First-principles data

SrCaIn4O8 in F-43m by MACE-MPA-0 (machine-learned potential) → polycrystalline longitudinal elastic wave velocity v_l 5.337 km s⁻¹, polycrystalline shear wave velocity 2.482 km s⁻¹, Debye temperature from elastic constants 334.7 K
Bi2Si2O7 in #12, at 12 GPa by rev-vdW-DF2 → volume per atom 12.0 Å^3/atom
Cu2SnTe3 in #44, +3% biaxial strain in the (010) plane, other dimensions held by DFT (PBEsol) → min. optical phonon freq. at Γ (imag. as negative) 49.44 1/cm
BTe in #166 by HSE06+D3(BJ) → theoretical E_g 2.10 eV
AgNiP in #129 by DFT (PBEsol) → volume per atom 13.8 Å^3/atom
Cu2ZnGeTe2S2 in #42 by HSE06 hybrid DFT → E_form -0.38 eV per atom
Al8P7As in #156 by rMS-RPBEl → m_e* 0.34 m0
In2Sb2SeSTe4 in #10 by rev-vdW-DF2 → theoretical E_g 0.00 eV
RaAlO6I in #149 by DFT (PBEsol) → volume per atom 14.9 Å^3/atom
Mg4AuCu3 in #123 by WC → theoretical E_g 0.00 eV
WRh2Al in #139, on the lattice of TaRh2Al by DFT (PBEsol) → nearest-neighbor distance averaged over all atoms 2.696 Å, W-site bond length averaged over the 12 nearest neighbours 2.747 Å
MgZr3N in Pm-3m by vdW-DF → volume per atom 19.1 Å^3/atom
MgHfCu2 in #123 by vdW-DF3-opt2 → N(E) within ~0.2 eV of E_F 0.667 states/eV per atom, average electron speed at the Fermi level 4.466 10⁵ m/s
La3In2Ga in #164 by r2SCAN meta-GGA → theoretical E_g 0.00 eV
AgHg2InSe4 in #121, -1% biaxial strain in the (001) plane by r2SCAN meta-GGA → min. optical phonon freq. at Γ (imag. as negative) 19.30 1/cm
MgTi2Ta in Cmmm by r2SCAN meta-GGA → N(E) within ~0.2 eV of E_F 1.139 states/eV per atom, average electron speed at the Fermi level 2.580 10⁵ m/s, isotropically averaged Drude plasma energy 3.905 eV, orientationally averaged ρλ figure of merit 11.53 10⁻¹⁶ Ω m²
TaReS2Se2 in #156 by rVV10 → min. optical phonon freq. at Γ (imag. as negative) 21.64 1/cm
Rb3K3Hg3Te2Se in Imm2, at 3 GPa by r2SCAN meta-GGA → maximum first-shell bond length around rubidium 4.314 Å, dilatation ΔV/V -12.24 %
chalcopyrite lithium indium diselenide by SOGGA → theoretical E_g 1.58 eV [lab value: LiInSe2 (Pna21): band gap = 2.86 eV]
Mo2S3Te in #156 by r2SCAN+rVV10 → N(E) within ~0.2 eV of E_F 0.319 states/eV per atom
In2Sn in #194 by MACE-MPA-0 (machine-learned potential) (remark: without LO-TO splitting) → highest phonon wavenumber at q = 0 (without LO–TO splitting) 108 1/cm
ScAlN2 in C2/m by PET-OMAD-S (machine-learned potential) → volume per atom 11.4 Å^3/atom
CuPS in #62 by PET-MAD-S 1.6 (machine-learned potential) → volume per atom 17.3 Å^3/atom
CaPtAs2O8 in #12, -1% biaxial strain in the (001) plane by r2SCAN meta-GGA → (001) out-of-plane strain 0.956 %